[transition-state theory on rev-vdW-DF2//r2SCAN+rVV10] amorphous SiO2 surface with an OH density of 4.1 nm⁻², reaction O-H* + HfCp2Cl2 → O-Hf(C5H5)2Cl* + HCl (HfCp2Cl2 = dichlorobis(cyclopentadienyl)hafnium) at a full inhibitor layer of bis(dimethylamino)dimethylsilane (bound by SiMe2(NMe2)2 + H* → SiC4H12N* + C2H7N; 2.1 per nm²), supercell area 1.45 nm², p_gas = 10 Pa (remark: not checked against measurements; an unconfirmed saddle; one patch of a glass that a learned potential made; the slab has a lower form; with estimated vibrations): Arrhenius activation energy at 250 °C, relative to the adsorbed state = 1.79 eV, log10 of the first-order rate constant for reaction of the adsorbed species, in s⁻¹, at 250 °C = -6.7, log10 of the reverse rate constant in s⁻¹ at 250 °C = 11.3, log10 of the reactive sticking probability at 250 °C = -17.6